## rhombohedral AlInO3 (R3c), ε_biax = +2.25% in the (0001) plane, all other strains zero
GGA-PBEsol results
remark: without LO-TO splitting
top zone-centre optical mode: 630 cm-1

## V2SiC (P4/mmm)
PET-OMAD-S (machine-learned potential) results
average volume per atom: 11 Å3/atom

## TaNbV2N4 (Pmm2), +2% biaxial strain in the (001) plane
PBE+SOC results
calculated band gap: 0.0 eV

## GeSe, freestanding sheet, +2% in-plane uniaxial strain perpendicular to the shortest lattice vector, other dimensions fixed
DFT-LDA results
VBM depth below vacuum: 4.6 eV

## BaCaHfZrO6 (F-43m)
HSE06@PBE results
calculated min. direct gap: 5.281 eV

## monoclinic ordered Hf0.5Ti0.5VO4 (Pm), ε_biax = +2.4% in the (010) plane, all other strains zero
GGA-PBEsol results
mean nearest-neighbour distance: 1.846 Å
shortest O nearest-neighbour distance: 1.730 Å
maximum distance from O to its first-shell neighbors: 2.122 Å

## orthorhombic ordered Sn0.25Ge0.25Si0.5O2 (Cmm2)
WC results
mh* (harmonic average over directions): 1.403 m_e

## zhangpeishanite (BaFCl), at 2 GPa
DFT-LDA results
mh* (harmonic average over directions): 1.244 m_e

## monoclinic Co3PtGe4 (Pm)
PET-OMat-S (machine-learned potential) results
remark: without LO-TO splitting
top zone-centre optical mode: 293 cm-1

## rhombohedral CdPbSSe (R3m), -2% strain applied along the [0001] axis
GGA-PBE results
energy relative to the unstrained structure: 1.766 meV/atom
σ_uniaxial (tensile > 0): -1.091 GPa

## orthorhombic ordered Ta0.5Nb0.5As0.5P0.5 (Imm2), at 7.5 GPa
LAK results
DOS within ~0.2 eV of EF: 0.141 states/eV per atom

## orthorhombic Ni2PtMn (Pmmm), +1% strain along the [001] axis, no transverse cell relaxation
GGA-PBE results
DOS within ~0.2 eV of EF: 1.202 states/eV per atom
average band velocity magnitude at EF: 2.313 10⁵ m/s
spin polarisation near the Fermi level: -20.73 %
highest spin moment of any atom: 3.533 Bohr magnetons
energy relative to the unstrained structure: 1.204 meV/atom
σ_uniaxial (tensile > 0): 2.992 GPa

## rhombohedral Nb5TaN6 (R32), at 3 GPa
r²SCAN results
DOS within ~0.4 eV of EF: 0.090 states/eV per atom

## orthorhombic ordered Sn0.5Ge0.5O (Pmc2_1)
SCAN results
average electron effective mass: 0.39 m_e

## trigonal ordered AlTe0.25Se0.5S0.25 (P3m1), +2.25% [1-100]/[0001] shear strain
PBE+D4 results
calculated band gap: 0.6 eV

## rhombohedral ordered In0.75Ga0.25P (R3m), -1% strain applied along the [0001] axis
GGA-PBE results
a: 4.145 Å
unit-cell edge length c: 40.18 Å
mass per unit volume: 4.484 g/cm3
mean nearest-neighbour distance: 2.498 Å
shortest Ga nearest-neighbour distance: 2.372 Å
maximum distance from Ga to its first-shell neighbors: 2.492 Å